α-cristobalite SiO2(101) slab with single (Q3) silanols at a coverage of 4.9 nm⁻², O atom (in C2H8GaHfO3; bonded to H and Hf; accepting an H bond from O) of the adsorbed product of the step Hf-O-H* + GaMe3 → Hf-O-GaMe2* + CH4 (earlier: HfCl4 binds at O-H and loses Cl as HCl, then H2O replaces the grafted group's Cl with OH, releasing HCl (three times)), coverage 0.61 per nm² by PBEsol ΔSCF on r²SCAN+rVV10 geometries (remark: its lab check passed, but had no case like this; the product may have lower forms) → O 1s core-level binding energy (CLBE, from the surface's pre-adsorption vacuum level, aligned to one measured peak) 537.77 eV, XPS chemical shift of O 1s from the substrate component -0.17 eV